Computed values

According to transition-state theory on RPBE//r2SCAN+rVV10, the reaction SiH2Cl2(g) → SiHCl2* + H* (dissociative adsorption) at the two atoms of one dimer (bare Ge and bare Ge) on otherwise H-covered Si(001)-2×1 (2.36 nm² cell) (remark: r2SCAN+rVV10 missed its lab check on barriers) has a log10(rate/s⁻¹) per free site from the gas at 1 Torr, 400 °C of -4.6, a log10(rate/s⁻¹) per free site from the gas at 1 Torr, 600 °C of -3.2, a log10(rate/s⁻¹) per free site from the gas at 1 Torr, 800 °C of -2.3 and a log10(rate/s⁻¹) per free site from the gas at 1 Torr, 1000 °C of -1.6. According to transition-state theory on RPBE//r2SCAN+rVV10, the reaction Si2H6(g) → SiH3* + SiH3* (dissociative adsorption; the two halves go to facing atoms of two dimer rows) at whichever two nearby dimer atoms give the lowest path (bare Si and bare Si) on clean Si(001)-2×1, strained by +3.0% in its plane (2.51 nm² cell) (remark: r2SCAN+rVV10 missed its lab check on barriers; a bare dimer is flat rather than buckled in some state; a barrierless path may exist; a spin crossing wasn't calculated; on this stretched face a flat dimer may be lower) has a log10(rate/s⁻¹) per free site from the gas at 1 Torr, 400 °C of -4.2, a log10(rate/s⁻¹) per free site from the gas at 1 Torr, 600 °C of -2.6, a log10(rate/s⁻¹) per free site from the gas at 1 Torr, 800 °C of -1.6 and a log10(rate/s⁻¹) per free site from the gas at 1 Torr, 1000 °C of -0.9. According to transition-state theory on r2SCAN+rVV10, the etch step (*O)SiF3 + CF2(g) → SiF3-CF2-*O (CF2 inserting into the Si-O back bond; once the site has reacted with 1 HF) on F-covered SiO₂(0001) (α-quartz, 9.7 F/nm²) (periodic slab with a lateral area of 1.44 nm²) (remark: this method missed its lab check on barriers) has a log10(r/s⁻¹) for barrier crossing per vacant site from the gas at 1 Torr and 25 °C of -15.2, a log10(r/s⁻¹) for barrier crossing per vacant site from the gas at 1 Torr and 250 °C of -8.6, a log10(r/s⁻¹) for barrier crossing per vacant site from the gas at 1 Torr and 600 °C of -4.9, a log10 k (k in s⁻¹, reaction from the adsorbed state, 25 °C) of -8.7, a log10 k (k in s⁻¹, reaction from the adsorbed state, 250 °C) of -0.8 and a log10 k (k in s⁻¹, reaction from the adsorbed state, 600 °C) of 3.4. At the transition-state theory on RPBE//r2SCAN+rVV10 level, the reaction PH3(g) → PH2* + H* (dissociative adsorption; PH2 goes to the Ga atom and H to the As atom) at a threefold atom at the trench's edge and the dimer atom that it bears (bare Ga and bare As) on GaAs(001)-β2(2×4), clean (2.55 nm² slab cell) (remark: r2SCAN+rVV10 missed its lab check on barriers) shows a log10(rate/s⁻¹) per free site from the gas at 1 Torr, 400 °C of -4.6, a log10(rate/s⁻¹) per free site from the gas at 1 Torr, 550 °C of -3.2 and a log10(rate/s⁻¹) per free site from the gas at 1 Torr, 700 °C of -2.3.